Calculated properties

With HSE06, on the structure from r2SCAN, of the electrons alone, at long wavelengths, we obtain for Sc₂SnO₄ (scandium tin oxide) (Pnma, orthorhombic) a refractive index n (HSE06) of 2.306 and a HSE06-calculated refractive-index anisotropy Δn of 0.198.